First-principles data

DFT (r2SCAN) gives PtNi5Mg3 (R-3m) a volume per atom of 13.5 Å³ per atom. an estimate of Ce³⁺'s light (r2SCAN+U ΔSCF and a learned potential's force constants, scaled to measurement) gives Ca2Sr2Ba2RbH5S4 (Ccce) (site: Sr) an estimated Eem (Ce³⁺, 5d→4f) of 2.75 eV.